Simulation summary

Task: estimate the r2SCAN+SOC result for RbKBaSnI6 in R3.
Answer: volume per atom 50.4 Å^3/atom

Q: What does DFT-LDA give for Ca4ZnAl in P4/mmm?
A: The computed band gap Eg is 0.00 eV.

Task: estimate the DFT-LDA result for VRu2Si in Fm-3m (at 7.5 GPa) (remark: not the ground state; without LO-TO splitting).
Answer: highest phonon wavenumber at q = 0 (without LO–TO splitting) 326 cm^-1

Q: What does PBEsol+D3 give for Zn3MgSe2STe in Cm?
A: The computed band gap Eg is 1.12 eV.

Task: estimate the HISS result for hexagonal close-packed aluminium (uniaxial strain ε = +1.6% along [0001]) (remark: doubtful).
Answer: energy difference ΔE with respect to the unstrained lattice 2.106 meV/atom

Task: estimate the DD-RSH-CAM result for S in C2221 (-0.75% biaxial strain in the (001) plane).
Answer: computed minimum vertical band gap 3.496 eV

Q: What does DFT-LDA give for CrTi5 in Cmmm (remark: doubtful: it includes the strain energy of another functional's geometry)?
A: The formation energy per atom is 0.05 eV atom⁻¹.

Task: estimate the MVS result for Pd2Au3 in Immm.
Answer: computed band gap Eg 0.00 eV

Q: What does r2SCAN+D4 give for Zn2Au2Ba3As4 in P-3m1 (uniaxial strain ε = +3% along [1-100])?
A: The energy difference ΔE with respect to the unstrained lattice is 6.231 meV/atom and the uniaxial tensile stress (negative in compression) is 2.609 GPa.

Q: What does DFT (PBEsol) give for ordered Hf0.5Ti0.5Fe5 in C2/m (remark: doubtful: it relaxed to a cell whose proportions differ from the given one's by over 8%)?
A: The volume per atom is 11.9 Å^3/atom.

Q: What does DFT-LDA give for Ga2MgGe in P4/mmm (remark: doubtful)?
A: The average vF is 8.818 10⁵ m/s.

Task: estimate the rev-vdW-DF2 result for SnGaHf4N2 in P-6m2.
Answer: density of electronic states g(E) within roughly 0.2 eV on either side of the Fermi level 0.398 states/eV per atom

Q: What does HSEsol give for In2Al2PAsSb2 in Fmm2 (uniaxial strain ε = -2% along [100])?
A: The computed band gap Eg is 0.72 eV.

Task: estimate the rev-vdW-DF2 result for Hg3S2Se in C2/c (remark: without LO-TO splitting).
Answer: highest phonon wavenumber at q = 0 (without LO–TO splitting) 320 cm^-1

Task: estimate the r2SCAN+rVV10 result for TiZrS3Se in Cm.
Answer: lattice parameter a 13.27 Å, lattice parameter b 3.584 Å, unit-cell parameter c 6.202 Å, mass per unit volume 3.989 g/cc, mean distance to the closest neighbouring atom 2.481 Å and interaxial angle β in the conventional cell 117.5 °

Task: estimate the HSE06+D3(BJ) result for Bi3S3O2 in I4/mmm.
Answer: formation energy per atom -0.82 eV atom⁻¹